First-principles data

cubic Pd3In (Pm-3m), Fe replacing Pd, 1-in-24 replacement | BEEF-vdW | density of states N(E) averaged over approximately EF ± 0.4 eV: 0.652 states/eV per atom | spin polarization near the Fermi level: -16.54 % | cell spin magnetic moment: 4.407 μB | highest spin moment of any atom: 3.242 μB
tetragonal LaPdGa5 (P4/mmm), neutral Pd vacancy defect, 28-atom simulation cell | r²SCAN | density of states N(E) averaged over approximately EF ± 0.4 eV: 0.408 states/eV per atom